Calculated properties

According to HSE06-D3(BJ)//r2SCAN+rVV10, tricarbonyl(trimethylenemethane)ruthenium adsorbed on a full inhibitor layer of aniline (bound by aniline → aniline*; 3.3 per nm²), less one molecule per cell, on amorphous HfO₂ bearing 6.7 fluorine atoms per square nanometer (1.19 nm² supercell) (remark: not checked against measurements; one patch of a glass that a learned potential made; the slab has a lower form) has a molecular adsorption energy, E(surface + molecule) − E(surface) − E(molecule) of -0.79 eV.
According to RPBE//r2SCAN+rVV10, MoCl5 adsorbed on F-covered TiN(111) with all sites of the next N plane occupied by F (0.93 nm² supercell) (remark: not checked against measurements) has a molecular adsorption energy, E(surface + molecule) − E(surface) − E(molecule) of 0.14 eV.
At the ωB97M-V//r2SCAN+rVV10 level, tricarbonyl(trimethylenemethane)ruthenium adsorbed on a full inhibitor layer of (tert-butyl)(dimethylamino)dimethylsilane (bound by SiMe2(tBu)(NMe2) + H* → SiC6H15* + C2H7N; 0.7 per nm²) on amorphous SiO₂ with a methylated surface, used as a model of SiOCH, having 2.8 Si-CH₃ and 1.4 OH per square nanometer (1.45 nm² supercell) (remark: not checked against measurements; one patch of a glass that a learned potential made; the slab may have a lower form) shows a molecular adsorption energy, E(surface + molecule) − E(surface) − E(molecule) of -0.63 eV.
According to optB88-vdW//r2SCAN+rVV10, Si(NCO)4 adsorbed on a full inhibitor layer of (dimethylamino)trimethylsilane (bound by SiMe3(NMe2) → SiC5H14N* + ½ H2; 1.9 per nm²), less one molecule per cell, on clean ruthenium (0001) surface (1.57 nm² supercell) (remark: not checked against measurements) has a molecular adsorption energy, E(surface + molecule) − E(surface) − E(molecule) of -3.31 eV.
At the rev-vdW-DF2//r2SCAN+rVV10 level, tetrakis(dimethylamido)hafnium adsorbed on a full inhibitor layer of butyltrihydroxysilane (bound by Si(nBu)(OH)3 → SiC4H11O3* + ½ H2; 5.4 per nm²), less one molecule per cell, on clean tungsten (110) surface (1.48 nm² supercell) (remark: not checked against measurements; the reference layer relaxed to a lower form) shows a molecular adsorption energy, E(surface + molecule) − E(surface) − E(molecule) of -0.54 eV.
At the rev-vdW-DF2//r2SCAN+rVV10 level, bis(ethylcyclopentadienyl)ruthenium adsorbed on a full inhibitor layer of butanoic acid (bound by nPrCOOH → C4H7O2* + ½ H2; 6.1 per nm²), less one molecule per cell, on clean copper (111) surface (1.48 nm² supercell) (remark: not checked against measurements; the inhibitors move aside, over an unknown barrier) shows a molecular adsorption energy, E(surface + molecule) − E(surface) − E(molecule) of -0.47 eV.